First-principles data

r²SCAN predicts that Rb2AlTi2BO8 (P3, #143) has a calculated bandgap of 4.72 eV.
r²SCAN gives Ba2LaRuO6 (R-3, #148) a calculated bandgap of 1.16 eV.
HSE predicts that La4O5Te (I-4, #82) has a calculated bandgap of 2.81 eV.
r2SCAN+rVV10 gives MnIr2Se4 (Fd-3m) a calculated bandgap of 0.82 eV.
HSE gives CsGeBrCl2 (Cm) a calculated bandgap of 1.74 eV.
r²SCAN gives CoHF3·H2O (P1, #1) a calculated bandgap of 1.90 eV.
DD-r2SCANH with spin-orbit coupling gives TaNSe (P213, #198) a calculated bandgap of 1.74 eV.
HSE gives rutile TiO2 a calculated bandgap of 3.39 eV. When it is measured, the band gap is 3.0 eV (rutile).